Simulation summary

At the r²SCAN with HSE06 band edges level, a tellurium vacancy defect in monoclinic CuAlTeSe (Cc) (growth conditions giving the lowest defect formation energy) (remark: further charges may be stable) shows a formation energy with Fermi level at valence band top (charge +2) of 1.62 eV, a formation energy with Fermi level at valence band top (charge +1) of 2.67 eV, a formation energy with Fermi level at valence band top (charge 0) of 2.69 eV, a formation energy with Fermi level at valence band top (charge -1) of 4.71 eV and a formation energy with Fermi level at valence band top (charge -2) of 6.09 eV. According to HSE06, a randomly substituted solid solution of CuGa0.125B0.875Se2 (I-42d) has a calculated band gap of 2.4 eV. According to r²SCAN with HSE06 band edges, nitrogen on a lattice site in cubic carbon (Fd-3m) has a transition level above valence band (+1/0) of 3.38 eV, a transition level below conduction band (+1/0) of 1.93 eV, a transition level above valence band (0/-1) of 4.60 eV and a transition level below conduction band (0/-1) of 0.70 eV. Measurements on C (diamond, Fd-3m) find a defect level below the conduction band of 1.7 eV (for N, donor). At the r2SCAN level, the (010) surface of orthorhombic LiGe2N3 (Cmc2_1) (terminated by LiGe2N2 over N) shows a surface energy of 1.6 J/m². According to r²SCAN+rVV10, the (100) surface of C2H10CdCl4N2 (P21/c) (ending in H over 2 H, from the bulk band edges) has an ionization potential of 6.4 eV. At the HSE06 level, the (110) surface of cubic Ba2HfSnO6 (Fm-3m) (terminated by half a layer of O over Ba2HfSnO2, from the bulk band edges) shows an electron affinity of 1.5 eV. According to r2SCAN, the (101) surface of tetragonal NaPrTiO4 (P4/nmm) (terminated by O (out of TiO) over Ti (out of TiO) and 2 O) has an outer atoms move out from slab middle (O) of 0.30 Å. At the r2SCAN level, the (001) surface of tetragonal Ba3Sc2O5S (P4/mmm) (terminated by half a layer of S over Ba) shows an outer atoms move out from slab middle (S) of -0.71 Å. According to r²SCAN with HSE06 band edges, interstitial lithium in orthorhombic Li2PdO2 (Immm) (remark: further charges may be stable) has a transition level above valence band (+1/0) of 2.16 eV and a transition level below conduction band (+1/0) of 1.04 eV. According to r²SCAN with HSE06 band edges, a lithium substitutional on magnesium in tetragonal MgCdSi2P4 (I-4) (remark: further charges may be stable) has a unpaired electrons (charge 0) of 1 and a unpaired electrons (charge -1) of 0.00. According to r²SCAN+U, tetragonal BiMn(AsO4)2 (I-4m2) has a magnetisation of 0.36 T and a spin polarisation at Fermi level of 35 %. At the HSE06 level, a randomly substituted solid solution of TaNbO5 (C2/c) shows a gaps to the conduction edge at other points (near k = (0.17, 0.44, −0.08)) of 4.38 eV, a gaps to the conduction edge at other points (zone-boundary point k = (0.5, 0.5, 0)) of 4.39 eV, a gaps to the conduction edge at other points (near k = (0, 0.56, 0)) of 4.41 eV and a gaps to the conduction edge at other points (zone-boundary point k = (1, 0, 0)) of 4.60 eV.